First-principles data

* the gas-phase reaction GaCl3(NHMe2) → GaCl3 + HNMe2: a collision-limit estimate on r2SCAN-D4//PBE0-D3(BJ) (remark: not checked against measurements) log₁₀ of the upper-bound high-pressure-limit rate coefficient in s⁻¹ at 200 °C 1.2, log₁₀ of the upper-bound high-pressure-limit rate coefficient in s⁻¹ at 300 °C 4.2, log₁₀ of the upper-bound high-pressure-limit rate coefficient in s⁻¹ at 400 °C 6.3
* Si₀.₅Ge₀.₅(100)-(2×1):H (1 H per dimer atom), reaction Si-H* + AsH3 → Si-AsH2* + H2, 1.22 nm² supercell, gas pressure 10 Pa: transition-state theory on HSE06-D3(BJ)//r2SCAN+rVV10 (remark: r2SCAN+rVV10 missed its lab check on sticking probabilities; one random arrangement of the alloy; with estimated vibrations) log10 of the forward rate constant from the adsorbed state (s⁻¹) at 250 °C -7.4
* a free-standing (111) film of 5 cation layers cut from polar orthorhombic (Pca21) HfO2, polar axis c, 1×2 cell, with 3 × (F⁻ added on the positive face and O replaced by F on the negative face) per 90 Å² cell: r2SCAN+rVV10 (remark: not checked against measurements) effective coordination number (ECoN) of cation layer 1 from the positive polar face 5.9, effective coordination number (ECoN) of cation layer 2 from the positive polar face 6.9, effective coordination number (ECoN) of cation layer 3 from the positive polar face 6.8, effective coordination number (ECoN) of cation layer 4 from the positive polar face 6.7, effective coordination number (ECoN) of cation layer 5 from the positive polar face 6.0
* a-In–Ga–Zn–O with cation ratio In:Ga:Zn = 5:1:6, Zn atom (bonded to 5 O; 3.97 Å from the defect) at an O vacancy holding two H (charge 0; as two H on metals; the missing O was bonded to 1 In and 3 Zn; nearest metals Zn at 1.9 Å, Zn at 1.9 Å, In at 2.1 Å, Zn at 2.2 Å and In at 3.6 Å): r²SCAN (remark: not checked against measurements; a learned potential made the glass; with the core hole its sign may differ) initial-state ΔBE(Zn 1s) vs. the Zn mean in the defect-free film -0.01 eV, Zn 1s binding energy shift in the initial-state approximation, relative to the same atom without the defect 0.18 eV